Computed values

Crystal	Space group	Functional	Formation energy [eV/atom]
Ga$_2$AlP$_2$Sb	Imm2	r2SCAN	-0.42
Ga2Al5Sb7	R3m	PBEsol	-0.12
Au$_5$Ag$_6$Zn	Immm	PET-OMat-S (machine-learned potential)	-0.09
SrCuNiF6	C2	PBEsol	-2.33